DFT results

transition-state theory on HSE06-D3(BJ)//r2SCAN+rVV10 gives the reaction O-[C5H10F3Si]* + MoCl5 → O-MoCl4* + [C5H10F3Si]Cl at a full inhibitor layer of (dimethylamino)dimethyl(3,3,3-trifluoropropyl)silane (bound by SiMe2(C2H4CF3)(NMe2) + H* → SiC5H10F3* + C2H7N; 1.8 per nm²) on amorphous Al2O3 with 7.2 OH/nm² (surface cell area 1.11 nm², p = 10 Pa) (remark: not checked against measurements; a higher saddle may lie on the way; an unconfirmed saddle; one patch of a glass that a learned potential made; other bonds change too; the slab has a lower form; with estimated vibrations) a log10 of the rate constant of the reaction from the adsorbed state in s⁻¹ (400 °C) of 3.6. transition-state theory on rev-vdW-DF2//r2SCAN+rVV10 gives the reaction MoCp2H2 → MoH(C5H5)2* + H* (MoCp2H2 = bis(cyclopentadienyl)dihydridomolybdenum) on amorphous HfO2 with 6.7 OH per nm² (1.19 nm² cell, gas at 10 Pa) (remark: this method missed its lab check on sticking probabilities; from a constrained structure, not a true saddle; one patch of a glass that a learned potential made; with estimated vibrations) a log10 of the rate constant of the reaction from the adsorbed state in s⁻¹ (250 °C) of -12.0. transition-state theory on ωB97M-V//r2SCAN+rVV10 predicts that the reaction Si-H* + SiH3Cl → Si-Cl* + SiH4 on Si0.5Ge0.5(100)-(2×1), with one H on each dimer atom (1.22 nm² cell, gas at 10 Pa) (remark: r2SCAN+rVV10 missed its lab check on sticking probabilities; one random arrangement of the alloy; with estimated vibrations) has a log10 of the rate constant of the reaction from the adsorbed state in s⁻¹ (250 °C) of -5.3. transition-state theory on HSE06-D3(BJ)//r2SCAN+rVV10 gives the reaction RuCpEt(CO)2 → Ru(C5H5)Et(CO)* + CO (RuCpEt(CO)2 = dicarbonyl(cyclopentadienyl)(ethyl)ruthenium) at a full inhibitor layer of bis(dimethylamino)dimethylsilane (bound by SiMe2(NMe2)2 + H* → SiC4H12N* + C2H7N; 2.1 per nm²), less one molecule per cell, on amorphous SiO2 with 4.1 OH per nm² (1.45 nm² cell, gas at 10 Pa) (remark: not checked against measurements; from a constrained structure, not a true saddle; one patch of a glass that a learned potential made; the reference layer relaxed to a lower form; the slab has a lower form; with estimated vibrations) a log10 of the rate constant of the reaction from the adsorbed state in s⁻¹ (250 °C) of -11.8.